First-principles data

electron-impact fragmentation of HfF(NH3) gas into the anion HfF⁻ and the cation NH3⁺ | r2SCAN-D4//ωB97X-D3(BJ) (remark: not checked against measurements) | thermochemical threshold E_th(0 K) 10.63 eV
gaseous IrF2Cl, name: chlorodifluoroiridium | ωB97M-V//ωB97X-D3(BJ) (remark: a ground state's spin is unsure) | weight of Ir-centered 5d orbitals in the relaxed anion's excess-electron orbital 74 % | weight of F-centered 2p orbitals in the relaxed anion's excess-electron orbital 15 % | weight of Cl-centered 3p orbitals in the relaxed anion's excess-electron orbital 10 % | RMS radius of the excess-electron orbital in the relaxed anion 1.4 Å
hexagonal wurtzite Al0.67Sc0.33N(0001) slab between the Ir-terminated (001) surfaces of two IrAl electrodes shorted together, IrAl of CsCl structure type constrained to the film's in-plane cell, ordered alloy 8 cationic layers thick with minority cations along zigzag chains, one domain, sharp interfaces | PBEsol with a finer k-mesh on r2SCAN+rVV10 geometries (remark: the same calculation in r2SCAN+rVV10 missed its lab check; the electrode is strained by up to 5.7%; includes any change in the interface's bonding) | electron barrier change ΔΦ_n upon polarization switching (away from the electrode minus toward it) 0.43 eV
a-HfO2 (6.7 OH/nm²), tetrakis(dimethylamido)hafnium adsorbed on a full inhibitor layer of 3-hexyne (bound by hexyne + H* → C6H11*; 2.5 per nm²), less one molecule per cell,, cell footprint 1.19 nm² | rev-vdW-DF2//r2SCAN+rVV10 (remark: not checked against measurements; one patch of a glass that a learned potential made) | non-dissociative adsorption energy (negative if bound) -0.86 eV
Zr2TlC MAX phase, structure optimized with r2SCAN | r2SCAN + SOC + Boltzmann transport with a constant relaxation time (remark: the same calculation in r2SCAN missed its lab check on Hall coefficients for a constant mean free path; so anisotropic that a polycrystal's value can lie far from the mean) | 295 K ordinary Hall coeff. (low field, B along a, − for electrons, + for holes) 10.2 ×10⁻¹⁰ m³/C | ordinary weak-field Hall coefficient at 295 K with the field along the c axis (negative for electron-like carriers) 2.60 ×10⁻¹⁰ m³/C | ordinary R_H at 295 K (low-field limit, directional average, negative if electron-like) 7.67 ×10⁻¹⁰ m³/C
5-layer stack of BN in Ab Ca Ab Bc Cb stacking, stacking listed bottom to top, anions in uppercase | HSE06 on r2SCAN+rVV10 geometries (remark: not checked against measurements) | VBM relative to the vacuum level above (at 0.95 of the way from Γ to K) -6.432 eV | layer 1 contribution to the VBM (layers counted from the bottom) 16 % | layer 2 contribution to the VBM (layers counted from the bottom) 76 % | layer 3 contribution to the VBM (layers counted from the bottom) 8 % | layer 4 contribution to the VBM (layers counted from the bottom) 0.00 % | layer 5 contribution to the VBM (layers counted from the bottom) 0.00 %
elementary step SiH2F* → SiHF* + H* on the Si-terminated (011) surface of PtSi (axes b < a < c) | harmonic transition-state theory on r2SCAN+rVV10//rev-vdW-DF2 (remark: the same calculation in rev-vdW-DF2 missed its lab check on barriers) | lg(k_fwd/s⁻¹) at 200 °C 7.0 | lg(k_fwd/s⁻¹) at 300 °C 7.8 | lg(k_fwd/s⁻¹) at 400 °C 8.4 | log₁₀(k_−1/s⁻¹), reverse step, per site with θ = 1 for each reacting adsorbate, T = 300 °C 5.0
amorphous multicomponent oxide with In, Ga and Zn cations in a mole ratio of 2:1:2, Zn atom (with a share of the trapped electrons; neighbours O at 1.95, 2.00 and 2.09 Å; nearest metal Zn at 2.50 Å; 1.59 Å from the defect) at an O vacancy (charge 0; the missing O was bonded to 1 In, 1 Ga and 2 Zn; nearest metals Zn at 1.6 Å, Ga at 1.8 Å, Zn at 1.8 Å, In at 2.9 Å and Zn at 3.4 Å) | DFT (r2SCAN) (remark: such values missed their lab check; a learned potential made the glass) | nuclear quadrupole coupling constant C_Q of ⁶⁷Zn 14.9 MHz | quadrupolar asymmetry parameter η_Q 0.45
the gas-phase reaction GeMe3(StBu) → GeMe3(SH) + Me2C=CH2 | ωB97M-V//PBE0-D3(BJ) (remark: not checked against measurements) | heat of reaction at 298 K (ΔH, negative if exothermic) 67.0 kJ/mol | ΔG (298 K, 1 bar) 10 kJ/mol | ΔG (500 K, 1 bar) -30 kJ/mol | ΔG (700 K, 1 bar) -70 kJ/mol
gaseous RhF(NH2), name: amidofluororhodium | B2GP-PLYP-D3(BJ)//ωB97X-D3(BJ) (remark: a ground state's spin is unsure) | electronic spin-state splitting E_doublet − E_quartet 0.07 eV
the reaction CCHCHCHCO* → CHCHCHC* + CO* on Ni(111) | optB88-vdW//rev-vdW-DF2 (remark: not checked against measurements) | reaction energy relative to isolated adsorbed species, without coadsorbate interactions -0.62 eV
a-AlN, one He atom, bottleneck of one cell, ring atoms: 4 Al and 4 N, center to nearest atom of unperturbed glass: 1.69 Å, shortest contact: 1.82 Å for He–Al | r2SCAN on r2SCAN+rVV10 geometries (remark: not checked against measurements; a learned potential made the glass) | E_TS − E_gas for permeation (TS: highest point of the easiest path through the glass, gas: free-gas reference state) 2.23 eV | activation energy for diffusion, from the most stable site to the top of the easiest path through the glass 1.58 eV
clean (0001) facet of Ru, (2,4-dimethylpentadienyl)(ethylcyclopentadienyl)ruthenium adsorbed on a full inhibitor layer of (dimethylamino)trimethylsilane (bound by SiMe3(NMe2) → SiC5H14N* + ½ H2; 1.9 per nm²), supercell area 1.57 nm², p_gas = 10 Pa | transition-state theory on r2SCAN+rVV10 (remark: not checked against measurements; with estimated vibrations) | lg θ_eq for molecular adsorption at 250 °C, with no reactions considered -9.1
gaseous NCO, name: the neutral radical of the isocyanato ligand | ωB97X-D3(BJ) | carbon–nitrogen distance 1.224 Å | carbon–oxygen distance 1.172 Å | θ(N–C–O) 180 °
diamond cubic Si (Fd-3m), C on Si's site next to interstitial N, charge 0, spin 1/2, about C1 symmetry, nucleus: Si with 4 Si at 2.36 to 2.45 Å, 3.37 Å from the atom with the most spin | DD-PBE0 on HSE06 geometries (remark: the isotropic part lacks core polarization) | ²⁹Si isotropic hf coupling (A_xx + A_yy + A_zz)/3 -68.8 MHz | b(²⁹Si) (A∥ = a + 2b) 2.29 MHz
amorphous Ga2O3, O atom (bonded to 3 Ga at 1.86 to 1.96 Å) (the lower in coupling of 2 such), quenched structure 3, no defects | HSE06 on r2SCAN geometries (remark: such values missed their lab check; a learned potential made the glass) | ¹⁷O quadrupole coupling constant (C_Q) 5.15 MHz
CH3 adsorbed on Al-terminated θ-CuAl2(001), 1.46 nm² of surface per periodic cell | rev-vdW-DF2 | work function of the adsorbate-covered surface at 0.7 per nm² 4.15 eV | layer-averaged Bader charge of the adsorbates at a surface density of 0.7 nm⁻² -0.72 e | work function of the adsorbate-covered surface at 2.7 per nm² 4.40 eV | layer-averaged Bader charge of the adsorbates at a surface density of 2.7 nm⁻² -0.71 e | work function of the adsorbate-covered surface at 5.5 per nm² 4.48 eV | layer-averaged Bader charge of the adsorbates at a surface density of 5.5 nm⁻² -0.70 e
Ir2Al9 intermetallic (P21/c), r2SCAN-relaxed structure, a < b < c | LAK | Fermi velocity averaged over the Fermi surface 5.98 ×10⁵ m/s
amorphous In-Ga-Zn oxide (In:Ga:Zn = 3:2:1), In atom (neighbours O at 2.05, 2.07, 2.11, 2.18, 2.58 and 2.58 Å; nearest metal In at 3.32 Å; 3.31 Å from the defect) at interstitial H (charge 0; as H on metal; nearest metals Zn at 1.7 Å, Zn at 2.3 Å, Ga at 2.9 Å, Ga at 3.2 Å and Ga at 3.3 Å) | HSE06 on r2SCAN geometries (remark: a learned potential made the glass; the structure isn't a minimum in HSE06; this form is never the stable one in HSE06) | site-projected s spin magnetisation (PAW sphere) -0.001 electrons | p-electron spin moment of the atom within its PAW sphere -0.001 electrons | atomic d spin population ρ_d within the PAW radius 0.000 electrons
an isolated pair of neutral V atoms, lowest electronic state found, relative to the separate atoms | scalar-relativistic r2SCAN (remark: not checked against measurements; r2SCAN's free V atom has a configuration that isn't the lowest in CCSD(T)) | interatomic potential energy U(r) at r = 0.8 Å 155.3 eV | interatomic potential energy U(r) at r = 0.9 Å 88.27 eV | interatomic potential energy U(r) at r = 1 Å 50.53 eV | interatomic potential energy U(r) at r = 1.1 Å 28.00 eV | interatomic potential energy U(r) at r = 1.2 Å 14.34 eV | interatomic potential energy U(r) at r = 1.3 Å 6.230 eV
gaseous MoCl2(PMe3), name: dichloro(trimethylphosphine)molybdenum | ωB97M-V without VV10//ωB97X-D3(BJ) (remark: not checked against measurements) | isotropic static electronic polarizability 19.8 Å^3
Mo interstitial impurity inside a free-standing trigonal-prismatic (2H) MoSe2 monolayer | r2SCAN+rVV10 (remark: the same atoms are lower as another defect; not checked against measurements) | binding energy of the free neutral atom to the sheet (positive if bound) 1.40 eV
aqueous conversion of [Zn(C3H3O4)(H2O)5]⁺ (octahedral, singlet, ligand bound by 1 carboxyl O, protonated at carboxyl O) to [Zn(C3H3O4)(H2O)3]⁺ (trigonal bipyramidal, singlet, ligand bound by 2 carboxyl O, protonated at carboxyl O), balanced by liquid water; ligand, in any protonation state: malonate | r2SCAN-D4/SMD//B3LYP-D4 with no outer waters (remark: not checked against measurements) | standard Gibbs energy difference (products − reactants) at 25 °C 12.3 kJ/mol
amorphous multicomponent oxide with In, Ga and Zn cations in a mole ratio of 1:3:6, O atom (bonded to 1 In, 1 Ga and 1 Zn at 1.83 to 2.09 Å) (the higher in coupling of 2 such), quenched structure 4, no defects | DFT (r2SCAN) (remark: such values missed their lab check; a learned potential made the glass) | ¹⁷O quadrupole coupling constant (C_Q) 5.37 MHz | quadrupolar asymmetry parameter η_Q 0.22